Computed values

compound, symmetry, case, theory, remark, result
BaNi2P4, Immm, "r2SCAN structure, axes a < b < c", DFT-r2SCAN, -, Sharvin conductance per unit area through the (001) plane 0.262 ×10¹⁵ S/m²; Sharvin conductance per unit area through the (100) plane 0.272 ×10¹⁵ S/m²; Sharvin conductance per unit area through the (010) plane 0.376 ×10¹⁵ S/m²; Sharvin conductance per unit area through the (110) plane 0.331 ×10¹⁵ S/m²; Sharvin conductance per unit area through the (101) plane 0.297 ×10¹⁵ S/m²; Sharvin conductance per unit area through the (011) plane 0.369 ×10¹⁵ S/m²
dissociation of adsorbed cyclo[C(CH(CH3)2)CHCHC(CH3)(O)CHCH] into cyclo[C(CH(CH3)2)CHCC(CH3)(O)CHCH]* and H* on Ru(10-15), -, -, optB88-vdW//rev-vdW-DF2, not checked against measurements, reaction energy for separately adsorbed reactants and products -0.02 eV
"TaN(10-11) surface reaction CH3CH2C* → CH3CHC* + H* (ε phase, N-terminated slab)", -, -, RPBE//rev-vdW-DF2, not checked against measurements, reaction energy for separately adsorbed reactants and products -0.40 eV
a-Si3N4 surface bearing 4.3 NH2 groups and 4.3 NH groups per nm², -, "dimethylbis(methylcyclopentadienyl)hafnium adsorbed on a full inhibitor layer of acetic acid (bound by AcOH + NH2* → C2H3O2* + NH3; 4.3 per nm²), 1.16 nm² of surface per supercell", rev-vdW-DF2//r2SCAN+rVV10, not checked against measurements; one patch of a glass that a learned potential made; the slab has a lower form, "molecular E_ads, negative for exothermic adsorption -0.83 eV"